Computed values

Crystal	Space group	Method	Density of electronic states g(E) within roughly 0.4 eV on either side of the Fermi level [states/eV per atom]	ZrTe–ZrSe mixing energy (P63/mmc endmembers as reference) [meV/atom]
Zr6TeSe5	P-62m	HISS+SOC	0.274	25.45